Computed values

## amorphous indium zinc oxide with an atomic In:Zn ratio of 5:1, In atom (bonded to 5 O; 3.89 Å from the defect) at an O vacancy (charge +2; the missing O was bonded to 3 In; nearest metals In at 2.3 Å, In at 2.5 Å, In at 3.2 Å, In at 3.6 Å and In at 3.7 Å)
LAK on r²SCAN geometries results
remark: such values missed their lab check, which had only other elements; a learned potential made the glass; includes a lasting rearrangement of the glass
¹¹⁵In quadrupole coupling C_Q (eQV_zz/h): 195 MHz